Task: estimate the transition-state theory on r²SCAN+rVV10 result for the reaction O-[C3H9Si]* + WOCl4 → O-WOCl3* + [C3H9Si]Cl at a full inhibitor layer of (dimethylamino)trimethylsilane (bound by SiMe3(NMe2) + H* → SiC3H9* + C2H7N; 2.7 per nm²), less one molecule per cell, on a-Al2O3 (7.2 OH/nm²) (1.11 nm² surface unit cell, gas-phase pressure of 10 Pa) (remark: not checked against measurements; one patch of a glass that a learned potential made; the slab has a lower form; with estimated vibrations).
Answer: log10 of the net rate per site in s⁻¹, ignoring competing reactions (250 °C) -1.7, log10 of the net rate per site in s⁻¹, ignoring competing reactions (400 °C) -1.4 and log10 of the net rate per site in s⁻¹, ignoring competing reactions (550 °C) -1.2

Task: estimate the HSE06-D3(BJ)//r²SCAN+rVV10 result for the reaction Si-H* + Ru(tmm)(CO)3 → Si-Ru(CO)3(tmm·H)* (Ru(tmm)(CO)3 = tricarbonyl(trimethylenemethane)ruthenium) on 4H-SiC(0001), with one H on each top Si atom (0.98 nm² cell) (remark: not checked against measurements; on the hexagonally stacked one of this polytype's two terraces).
Answer: reaction energy (from the separated reactants to the adsorbed products) -0.28 eV

Q: What does transition-state theory on r²SCAN+rVV10 give for the reaction Si-H* + MoO2Cl2 → Si-Cl* + MoHO2Cl on Si0.5Ge0.5(100)-2×1 surface with one hydrogen atom bonded to each end of every dimer (1.22 nm² surface unit cell, gas-phase pressure of 10 Pa) (remark: this method missed its lab check on sticking probabilities; one random arrangement of the alloy; with estimated vibrations)?
A: The log10 of the prefactor of the reaction from the adsorbed state in s⁻¹ (250 °C) is 12.1 and the log10 of the rate constant of the reaction from the adsorbed state in s⁻¹ (250 °C) is 3.3.

Task: estimate the transition-state theory on r²SCAN+rVV10 result for the reaction Mo(NtBu)2(NMe2)2 → Mo(NtBu)2(NMe2)* + NMe2* (Mo(NtBu)2(NMe2)2 = bis(tert-butylimido)bis(dimethylamido)molybdenum) at a full inhibitor layer of butanethiol (bound by BuSH → C4H9S* + ½ H2; 6.1 per nm²) on W (110), bare (1.48 nm² surface unit cell, gas-phase pressure of 10 Pa) (remark: not checked against measurements; a surface atom is drawn up, over an unknown barrier; from a constrained structure, not a true saddle; with estimated vibrations).
Answer: log10 of the prefactor of the reaction from the adsorbed state in s⁻¹ (250 °C) 9.3 and log10 of the rate constant of the reaction from the adsorbed state in s⁻¹ (250 °C) -76.8

Task: estimate the r²SCAN+rVV10 result for tetrakis(dimethylamido)hafnium adsorbed on a full inhibitor layer of (diethylamino)trimethylsilane (bound by SiMe3(NEt2) → SiC7H18N* + ½ H2; 1.9 per nm²), less one molecule per cell, on bare Ru(0001) (1.57 nm² cell) (remark: the inhibitors move aside, over an unknown barrier).
Answer: shortest distance from the molecule's Hf to the surface's Ru 2.86 Å, height of the precursor's Hf above the undisturbed layer's top heavy atom -2.2 Å and net Bader charge of the adsorbed molecule 0.02 e

Q: What does transition-state theory on rev-vdW-DF2//r²SCAN+rVV10 give for the reaction [C4H9S]* + Ru(tmm)(CO)3 → [C4H9S]Ru(tmm)(CO)2* + CO (Ru(tmm)(CO)3 = tricarbonyl(trimethylenemethane)ruthenium) at a full inhibitor layer of butanethiol (bound by BuSH + OH* → C4H9S* + H2O; 4.1 per nm²) on amorphous MoO3 with 4.1 × 10¹⁴ OH/cm² (model of Mo native oxide) (1.46 nm² surface unit cell, gas-phase pressure of 10 Pa) (remark: not checked against measurements; from a constrained structure, not a true saddle; one patch of a glass that a learned potential made; with estimated vibrations)?
A: The Arrhenius activation energy of the reaction from the adsorbed state (250 °C) is 2.37 eV, the log10 of the rate constant of the reaction from the adsorbed state in s⁻¹ (250 °C) is -8.8, the log10 of the reverse rate constant in s⁻¹ (250 °C) is 5.6 and the log10 of the reaction probability per collision (250 °C) is -21.2.

Q: What does transition-state theory on rev-vdW-DF2//r²SCAN+rVV10 give for the reaction [C4H9S]* + AlCl3 → Cl* + [C4H9S]AlCl2* at a full inhibitor layer of butanethiol (bound by BuSH → C4H9S* + ½ H2; 5.9 per nm²), less one molecule per cell, on Mo (110), bare (1.54 nm² surface unit cell, gas-phase pressure of 10 Pa) (remark: not checked against measurements; from a constrained structure, not a true saddle; the rate leaves out the wait in a deeper state, so may be far too fast; the top may be a constrained point on the way into the layer; with estimated vibrations)?
A: The log10 of the rate constant of the reaction from the adsorbed state in s⁻¹ (250 °C) is 6.8.

Task: estimate the transition-state theory on rev-vdW-DF2//r²SCAN+rVV10 result for H2 adsorbed on a full inhibitor layer of dichlorodimethylsilane (bound by SiMe2Cl2 + H* → SiC2H6Cl* + HCl; 2.8 per nm²) on a-SiO2 (4.1 OH/nm²) (1.45 nm² of surface per supercell) (remark: r2SCAN+rVV10 missed its lab check on layers' densities and losses; one patch of a glass that a learned potential made; the slab has a lower form).
Answer: log10 of the rate constant of molecular desorption in s⁻¹ (150 °C) 12.8, log10 of the rate constant of molecular desorption in s⁻¹ (250 °C) 12.8, log10 of the rate constant of molecular desorption in s⁻¹ (350 °C) 12.8 and log10 of the rate constant of molecular desorption in s⁻¹ (450 °C) 12.7

Task: estimate the HSE06-D3(BJ)//r²SCAN+rVV10 result for the reaction Si-H* + Hf(OiPr)4 → Si-OiPr* + HfH(OiPr)3 (Hf(OiPr)4 = tetraisopropoxohafnium) on Si(100)-(2×1) with H-Si-Si-H surface dimers (one H per dimer atom) (2.36 nm² of surface per supercell) (remark: not checked against measurements).
Answer: reaction energy (from the separated reactants to the adsorbed products) -0.64 eV, reaction energy (from the separated reactants to the separated products) 0.63 eV and desorption energy of the gaseous product 1.27 eV

Task: estimate the ωB97M-V//r²SCAN+rVV10 result for the reaction Si(NCO)4 → SiC4N4O4* (in which the surface's Si-N bond parts) on amorphous Si3N4 surface with 4.3 NH2 nm⁻² and 4.3 NH nm⁻² (1.16 nm² of surface per supercell) (remark: r2SCAN+rVV10 missed its lab check on barriers; its edge-sharing tetrahedra may be unusually reactive; one patch of a glass that a learned potential made; the adsorbed and transition states count from slightly different forms of the surface; the reference surface relaxed to a lower form; the slab has a lower form; the surface rearranged as it relaxed).
Answer: activation barrier (from the adsorbed state) 0.88 eV

Q: What does transition-state theory on r²SCAN+rVV10 give for the reaction Mo(cht)(CO)3 → C10H7MoO3* + H* (by C-H scission, on the surface's metal atoms; Mo(cht)(CO)3 = tricarbonyl(cycloheptatriene)molybdenum) at a full inhibitor layer of pyridine (bound by pyridine → C5H4N* + ½ H2; 4.5 per nm²) on clean TiN(100) surface (1.78 nm² surface unit cell, gas-phase pressure of 10 Pa) (remark: not checked against measurements; a higher saddle may lie on the way; its electronic state is in doubt; other bonds change too; with estimated vibrations)?
A: The log10 of the net rate per site in s⁻¹, ignoring competing reactions (150 °C) is -32.5, the log10 of the net rate per site in s⁻¹, ignoring competing reactions (250 °C) is -26.9 and the log10 of the net rate per site in s⁻¹, ignoring competing reactions (350 °C) is -23.1.

Task: estimate the transition-state theory on r²SCAN+rVV10 result for the reaction Hf(NMe2)4 → HfC8H24N4(H)* (in which the surface's O-H bond parts, with what it took from the surface in brackets; Hf(NMe2)4 = tetrakis(dimethylamido)hafnium) at a full inhibitor layer of 1-hexyne (bound by BuCCH + OH* → C6H9* + H2O; 5.0 per nm²), less one molecule per cell, on a-HfO2 (6.7 OH/nm²) (1.19 nm² surface unit cell, gas-phase pressure of 10 Pa) (remark: not checked against measurements; from a constrained structure, not a true saddle; one patch of a glass that a learned potential made; the top may be a constrained point on the way into the layer; with estimated vibrations).
Answer: Arrhenius activation energy of the reaction from the adsorbed state (250 °C) 0.31 eV, log10 of the prefactor of the reaction from the adsorbed state in s⁻¹ (250 °C) 7.5, log10 of the rate constant of the reaction from the adsorbed state in s⁻¹ (250 °C) 4.5, log10 of the reverse rate constant in s⁻¹ (250 °C) 9.3 and log10 of the forward rate per site in s⁻¹, ignoring the reverse reaction (250 °C) -3.6

Q: What does HSE06-D3(BJ)//r²SCAN+rVV10 give for the reaction C2H5O* + H2 → EtOH + H* at a full inhibitor layer of ethanol (bound by EtOH + OH* → C2H5O* + H2O; 3.4 per nm²) on model native oxide of W: a-WO3, 4.1 OH nm⁻² (1.46 nm² of surface per supercell) (remark: r2SCAN+rVV10 missed its lab check on layers' densities and losses; one patch of a glass that a learned potential made)?
A: The activation barrier (from the adsorbed state) is 2.00 eV, the transition-state energy (relative to the separated reactants) is 1.88 eV, the reaction energy (from the separated reactants to the adsorbed products) is 0.87 eV, the reaction energy (from the separated reactants to the separated products) is 0.90 eV and the desorption energy of the gaseous product is 0.03 eV.

Q: What does transition-state theory on rev-vdW-DF2//r²SCAN+rVV10 (no better than guessing on published processes) give for the initial uptake of dimethylbis(methylcyclopentadienyl)hafnium with no inhibitor on bare Cu(111) vs. monoclinic ZrO2(-111) hydroxylated to 4.5 nm⁻² bridging OH (under 10 Pa of precursor) (remark: this method missed its lab check on sticking probabilities; first steps on ideal surfaces, not a film's selectivity; the limits are for a further step that takes 1 s or no time; this approach missed its lab check on selectivity; uptake on Cu(111) may be too high)?
A: The lower limit of log10 of the uptake rate on Cu(111) over that on ZrO2 (150 °C) is -8.1, the lower limit of log10 of the uptake rate on Cu(111) over that on ZrO2 (250 °C) is -6.2, the lower limit of log10 of the uptake rate on Cu(111) over that on ZrO2 (350 °C) is -4.9, the upper limit of log10 of the uptake rate on Cu(111) over that on ZrO2 (150 °C) is -5.0, the upper limit of log10 of the uptake rate on Cu(111) over that on ZrO2 (250 °C) is -4.1 and the upper limit of log10 of the uptake rate on Cu(111) over that on ZrO2 (350 °C) is -3.4.

Q: What does transition-state theory on HSE06-D3(BJ)//r²SCAN+rVV10 give for the reaction [C6H6N]* + Hf(NMe2)4 → NMe2* + [C6H6N]Hf(NMe2)3 (Hf(NMe2)4 = tetrakis(dimethylamido)hafnium) at a full inhibitor layer of aniline (bound by aniline + OH* → C6H6N* + H2O; 4.9 per nm²), less one molecule per cell, on hydroxylated (0001) face of hexagonal wurtzite ZnO with OH in bridging positions at 5.6 groups per nm² (1.44 nm² surface unit cell, gas-phase pressure of 10 Pa) (remark: not checked against measurements; a higher saddle may lie on the way; a surface atom is drawn up, over an unknown barrier; in the adsorbed product the ligand only bridges to the surface; no saddle was found; other bonds change too; the polar slab has an unscreened field; the products lie above the transition state; with estimated vibrations)?
A: The log10 of the net rate per site in s⁻¹, ignoring competing reactions (150 °C) is -35.5, the log10 of the net rate per site in s⁻¹, ignoring competing reactions (250 °C) is -28.2 and the log10 of the net rate per site in s⁻¹, ignoring competing reactions (350 °C) is -23.3.

Task: estimate the transition-state theory on r²SCAN+rVV10 result for the reaction C4H12NSi* + H2O → C4H13NSi + OH* at a full inhibitor layer of bis(dimethylamino)dimethylsilane (bound by SiMe2(NMe2)2 → SiC4H12N* + C2H6N*; 1.3 per nm²) on bare C54 TiSi2(001) surface (1.57 nm² surface unit cell, gas-phase pressure of 10 Pa) (remark: this method missed its lab check on layers' densities and losses; the slab has a lower form).
Answer: log10 of the net rate per site in s⁻¹, ignoring competing reactions (150 °C) 3.8, log10 of the net rate per site in s⁻¹, ignoring competing reactions (250 °C) 3.4, log10 of the net rate per site in s⁻¹, ignoring competing reactions (350 °C) 3.0 and log10 of the net rate per site in s⁻¹, ignoring competing reactions (450 °C) 2.8

Q: What does optB88-vdW//r²SCAN+rVV10 give for the reaction HfCp(NMe2)3 → Hf(C5H5)(NMe2)2* + NMe2* (HfCp(NMe2)3 = (cyclopentadienyl)tris(dimethylamido)hafnium) on Cu (100), bare (1.01 nm² of surface per supercell) (remark: r2SCAN+rVV10 missed its lab check on barriers; crowded by its periodic images; the adsorbed molecule has a nearly broken bond)?
A: The activation barrier (from the adsorbed state) is 0.71 eV.

Q: What does transition-state theory on rev-vdW-DF2//r²SCAN+rVV10 give for (1-ethyl-1,4-cyclohexadiene)(ethylbenzene)ruthenium adsorbed on Co (0001), bare (1.47 nm² of surface per supercell) (remark: this method missed its lab check on desorption; the adsorbed molecule has a nearly broken bond)?
A: The Arrhenius activation energy of molecular desorption (250 °C) is 1.96 eV, the log10 of the rate constant of molecular desorption in s⁻¹ (150 °C) is -4.9, the log10 of the rate constant of molecular desorption in s⁻¹ (250 °C) is -0.4, the log10 of the rate constant of molecular desorption in s⁻¹ (350 °C) is 2.6 and the log10 of the rate constant of molecular desorption in s⁻¹ (450 °C) is 4.7.

Q: What does transition-state theory on rev-vdW-DF2//r²SCAN+rVV10 give for the reaction [C6H5N]H* + Hf(NMe2)4 → [C6H5N]Hf(NMe2)3* + HNMe2 (Hf(NMe2)4 = tetrakis(dimethylamido)hafnium) at a full inhibitor layer of aniline (bound by aniline → C6H6N* + ½ H2; 3.0 per nm²) on bare Rh(111) (0.99 nm² cell, gas at 10 Pa) (remark: not checked against measurements; its electronic state is in doubt; r2SCAN+rVV10's magnetism here may be an artefact; with estimated vibrations)?
A: The log10 of the net rate per site in s⁻¹, ignoring competing reactions (150 °C) is -3.2, the log10 of the net rate per site in s⁻¹, ignoring competing reactions (250 °C) is -3.9 and the log10 of the net rate per site in s⁻¹, ignoring competing reactions (350 °C) is -4.3.

Q: What does r²SCAN+rVV10 give for the reaction HfCl4 → HfCl3* + Cl* at a full inhibitor layer of butylphosphonic acid (bound by BuPO3H2 → PC4H10O3* + H*; 2.8 per nm²) on wurtzite-type CoO(0001) surface with a bridging OH coverage of 5.7 nm⁻² (model of the native oxide of Co) (1.40 nm² of surface per supercell) (remark: not checked against measurements; other bonds change too)?
A: The reaction energy (from the separated reactants to the adsorbed products) is -1.74 eV.

Q: What does HSE06-D3(BJ)//r²SCAN+rVV10 give for MoCl5 adsorbed on Ge(100)-(2×1) with H-Ge-Ge-H surface dimers (one H per dimer atom) (1.28 nm² of surface per supercell) (remark: not checked against measurements; an electron probably moves on adsorption; its electronic state is in doubt)?
A: The molecular adsorption energy (negative if bound) is -1.07 eV.

Task: estimate the r²SCAN+rVV10 result for the reaction [C2H5O]* + HfCl4 → Cl* + [C2H5O]HfCl3 at a full inhibitor layer of ethanol (bound by EtOH → C2H5O* + ½ H2; 7.8 per nm²), less one molecule per cell, on clean distorted cubic-phase TaN(100) (1.54 nm² of surface per supercell) (remark: an unconfirmed saddle; the ideal slab's distortion is peculiar to this cell).
Answer: Bader charge of the reacting Ta atom at the transition state 2.17 e, Bader charge of the reacting O atom at the transition state -1.21 e, Bader charge of the reacting Hf atom at the transition state 2.40 e and Bader charge of the reacting Cl atom at the transition state -0.60 e

Task: estimate the ωB97M-V//r²SCAN+rVV10 result for the reaction C2H5O* + H2 → EtOH + H* at a full inhibitor layer of ethanol (bound by EtOH + OH* → C2H5O* + H2O; 4.7 per nm²) on a-Ta2O5 (4.7 OH/nm²) (1.27 nm² of surface per supercell) (remark: r2SCAN+rVV10 missed its lab check on layers' densities and losses; one patch of a glass that a learned potential made; the slab has a lower form).
Answer: reaction energy (from the separated reactants to the adsorbed products) 1.28 eV, reaction energy (from the separated reactants to the separated products) 1.95 eV and desorption energy of the gaseous product 0.67 eV

Task: estimate the transition-state theory on r²SCAN+rVV10 (no better than guessing on published processes) result for the initial uptake of dicarbonyl(cyclopentadienyl)(ethyl)ruthenium with no inhibitor on bare cubic TaN(100), distorted versus amorphous SiO2 with 4.1 OH per nm² (under 10 Pa of precursor) (remark: this method missed its lab check on sticking probabilities; first steps on ideal surfaces, not a film's selectivity; one patch of a glass that a learned potential made; the slab has a lower form; this approach missed its lab check on selectivity; uptake on SiO2 is rough; uptake on TaN(100) may be too high).
Answer: log10 of the uptake rate on TaN(100) over that on SiO2 (150 °C) 6.3, log10 of the uptake rate on TaN(100) over that on SiO2 (250 °C) 6.1 and log10 of the uptake rate on TaN(100) over that on SiO2 (350 °C) 5.9